Simulation summary

formula, symmetry, case, method, remark, γ_surf [J m⁻²]
HfTiN₂(010), "C2/m, No. 12", 6.1 Å thin film, DFT-PBE, doubtful: it includes the strain energy of another functional's geometry, 2.80
TiMoSi₄(001), "P2/c, No. 13", 8.9 Å thin film, DFT-r2SCAN, doubtful: it includes the strain energy of another functional's geometry, 1.87
HfCuGe(001), "I4/mmm, No. 139", 6.7 Å thin film, DFT-PBEsol, -, 1.91
hexagonal Na3Bi, P63/mmc, "(0001) surface, 8.4 Å film", DFT (LDA), doubtful: it includes the strain energy of another functional's geometry, 0.43
VSi2, Fddd, "(001) surface, 12.5 Å film", DFT (LDA), -, 2.38
Ti₃CN₂(010), "Immm, No. 71", 6.3 Å thin film, optB88-vdW, doubtful: it includes the strain energy of another functional's geometry, 1.64
ZrTiO4, C2/m, "(100) surface, 5.1 Å film", rigid-ion Morse (force field), -, 1.63
HfZr2N3, P-3m1, "(10-10) surface, 8.3 Å film", DFT (LDA), doubtful: it includes the strain energy of another functional's geometry, 3.18
IrCu5, C2/m, "(100) surface, 12.5 Å film", PET-OMat-S (machine-learned potential), -, 1.62
LaIrP, I41md, "(110) surface, 7.3 Å film", DFT-PBE, doubtful: it includes the strain energy of another functional's geometry, 1.04
CoCuAl(112̄0), "P3m1, No. 156", 4.0 Å thin film, MACE-MPA-0 (machine-learned potential), -, 1.59
CuZr₂(110), "C2/m, No. 12", 12.0 Å thin film, DFT-PBEsol, -, 1.89
SrCdSnH₂(112̄0), "P3m1, No. 156", 9.5 Å thin film, DFT (LDA), doubtful: it includes the strain energy of another functional's geometry, 0.71
Au₃AgIn(112̄0), "P3m1, No. 156", 4.6 Å thin film, DFT-PBEsol, doubtful: it includes the strain energy of another functional's geometry, 0.88
galena (PbS), Fm-3m, "(110) surface, 10.4 Å film", DFT-PBEsol, -, 0.54
NiFe(112̄0), "P6̄m2, No. 187", 3.7 Å thin film, DFT-PBEsol, -, 2.60
RuCoNi(112̄0), "P3m1, No. 156", 5.2 Å thin film, DFT-PBEsol, doubtful: it includes the strain energy of another functional's geometry, 2.77
SrCd₂Sb₂(112̄0), "P3̄m1, No. 164", 4.8 Å thin film, DFT-PBEsol, doubtful: it includes the strain energy of another functional's geometry, 0.53
Al2PSb, Cm, "(010) surface, 6.2 Å film", DFT (LDA), doubtful: it includes the strain energy of another functional's geometry, 0.88
NiIrSi₂(100), "Pmn2₁, No. 31", 6.9 Å thin film, DFT (LDA), doubtful: it includes the strain energy of another functional's geometry, 2.35
Sc2BiO4Br, P4/mmm, "(101) surface, 3.6 Å film", DFT-r2SCAN, doubtful: it includes the strain energy of another functional's geometry, 0.60
AgAl₄(101̄1), "R3̄m, No. 166", 5.0 Å thin film, MACE-MPA-0 (machine-learned potential), -, 0.78
rock-salt BaSe, Fm-3m, "(001) surface, 16.7 Å film", SevenNet-0 (machine-learned potential), -, 0.24
InBP₂(112̄0), "R3m, No. 160", 7.3 Å thin film, optB86b-vdW, doubtful: it includes the strain energy of another functional's geometry, 0.33